DFT results

With r2SCAN+rVV10, we obtain for In3SnSe4 in I4/mmm, No. 139 a plasma frequency ωp of 4.78 eV, a Fermi velocity vF (rms) of 7.24 ×10⁵ m/s, a resistivity–mean free path product (ρλ) of 17.0 ×10⁻¹⁶ Ω m², a minimum plasma frequency of 4.54 eV, a largest intraband plasma frequency of 4.89 eV and a ρλ product along the best axis of 16.2 ×10⁻¹⁶ Ω m².

With r2SCAN, we obtain for Ba2CuAu4Ga3 in P-4m2 an EFG Vzz (Ba) of 1.89 ×10²¹ V/m², an EFG asymmetry parameter η at the Ba site of 0.83, a magnitude of CQ(Ba) of 10.8 MHz, a highest zero-field quadrupole resonance frequency of the Ba nuclei of 5.98 MHz, an EFG Vzz (Cu) of 2.68 ×10²¹ V/m² and an EFG asymmetry parameter η at the Cu site of 0.00.

Calculations on Y4Co4Al in C2/m, No. 12 with r2SCAN yield a ρλ along the worst axis of 38.6 ×10⁻¹⁶ Ω m².

With r2SCAN+rVV10 shifted to the HSE06 gap, we obtain for K2CuNbSe4 in Fddd a refractive index along the a axis at 589 nm of 2.79, a real part of the refractive index for E ∥ b at 589 nm of 2.58 and an index of refraction for c-polarized light (589 nm) of 2.46.